Mg-Au-Ag compound Mg2Au2Ag3 (C2/m), (100)-oriented surface, 4.4 Å thin film
functional: MS0
work function φ: 3.7 eV

cesium palladium hydride (Cs2PdH2) (Pnnm), neutral point defect V_Pd, 30-atom supercell, referenced to the pure elements
functional: DFT (r2SCAN)
formation energy E_f: 1.0 eV

indium gallium aluminum nitride (InGa4Al3N8) (Cm)
functional: r2SCANh
theoretical widest band gap in the vicinity of the Fermi level: 3.075 eV
theoretical HOMO-LUMO energy gap ΔEHL: 3.075 eV

Ag-Cu compound Ag4Cu, (001)-oriented slab, slab thickness ca. 9 Å, Miller indices {111} referred to the underlying cubic lattice
functional: optPBE-vdW
work function φ: 4.7 eV

Cs3NaLa2Ru2O12 (P-4m2)
functional: DFT (PBEsol)
enthalpy of formation: -1.8 eV atom⁻¹

sodium scandium bromide (Na3ScBr6) (P-31c), (0001)-oriented surface, 12.9 Å thin film
functional: DFT (r2SCAN)
remark: doubtful: it includes the strain energy of another functional's geometry
specific surface energy: 0.1 J m-2

Sr-Ni-Ga-Sn compound Sr2Ni4Ga3Sn (C222), point defect Pb_Ga (4-fold site), 1-in-9 replacement
functional: DFT (r2SCAN)
N(E) within ~0.4 eV of EF: 0.562 states/eV per atom

titanium manganese oxide (Ti3MnO8) (Cm)
functional: DFT (r2SCAN)
θD^el: 641.1 K

hafnium oxide (HfO2) (P4_2/nmc)
functional: M06-SX
theoretical VBM–CBM gap: 6.9 eV
measured: HfO2 (phase not stated): band gap = 5.6 eV

LaIr2B2N (I4/mmm), point defect P_N, 1-in-5 replacement
functional: DFT (r2SCAN)
cell parameter a: 3.924 Å
c-axis lattice parameter: 10.34 Å
mean distance between the dopant and its 2 nearest neighbours: 2.043 Å
volumetric strain based on volume per atom: 3.698 %

tantalum carbide (Ta3C2) (R-3c)
functional: MS-B86bl
N(E) within ~0.2 eV of EF: 0.467 states/eV per atom

α-HgS, point defect Fe_Hg, 1-in-12 replacement
functional: rVV10
total magnetic moment per cell: 4 Bohr magnetons
maximum spin magnetic moment on a single atom: 3.226 Bohr magnetons

Gd-Ni-Ga compound GdNiGa4 (P2_1/m), point defect Zr_Gd, 1-in-4 replacement
functional: hybrid DFT (HSE06)
N(E) within ~0.4 eV of EF: 0.247 states/eV per atom
spin polarization around the Fermi energy: 0.31 %
total magnetic moment per cell: 21.32 Bohr magnetons
maximum spin magnetic moment on a single atom: 7.109 Bohr magnetons

TiNb2Ru4Al (R-3m), neutral Ru-on-Al antisite, 32-atom cell, from the pure elements
functional: optB88-vdW
remark: doubtful: it includes the strain energy of another functional's geometry
formation energy E_f: 2.5 eV

Hf4N5 (I4/m), neutral N vacancy (4-fold site), 36-atom cell, N-rich
functional: r2SCAN+SOC
remark: doubtful: it includes the strain energy of another functional's geometry
formation energy E_f: 3.8 eV

tin germanide (SnGe3) (P-1), point defect P_Sn (next to 2 Ge and 2 Sn), 1-in-8 replacement
functional: DFT (r2SCAN)
N(E) within ~0.4 eV of EF: 0.148 states/eV per atom

titanium tantalum carbide (Ti7TaC4) (R3m), point defect Zr_Ta, 1-in-4 replacement
functional: vdW-DF3-opt2
N(E) within ~0.4 eV of EF: 0.579 states/eV per atom

V-Cr-Al compound VCr3Al5 (Imm2)
functional: DFT-LDA
spin polarization around the Fermi energy: -4.49 %
maximum spin magnetic moment on a single atom: 1.108 Bohr magnetons

Zr-Ag-Sn compound Zr5AgSn3 (P6_3/mcm), neutral point defect V_Sn, 36-atom supercell, referenced to the pure elements
functional: hybrid DFT (HSE06)
remark: doubtful: it includes the strain energy of another functional's geometry
formation energy E_f: 3.3 eV

rhombohedral perovskite LaAlO3, point defect Hg_Al, 1-in-14 replacement
functional: DFT (r2SCAN)
cell parameter a: 5.431 Å
c-axis lattice parameter: 13.19 Å
mean distance between the dopant and its 6 nearest neighbours: 2.150 Å
volumetric strain based on volume per atom: 2.977 %

Cd-In-Sn compound CdIn2Sn6 (Immm)
functional: DFT (PBEsol)
average nearest-neighbor distance around Sn (CN = 12): 3.311 Å

Li3AcAsP (C2/m)
functional: hybrid DFT (HSE06)
average nearest-neighbor distance around P (CN = 4): 2.595 Å
average nearest-neighbor distance around As (CN = 4): 2.628 Å

Sc6MoO12 (R-3), Sn substituting for Sc, 1 in 18
functional: hybrid DFT (HSE06)
substitution energy: 5.7 eV

Cu2CoBr4 (I-42m), (101) surface, 4.9 Å film
functional: r2SCAN+rVV10
electron affinity (EA): 4.5 eV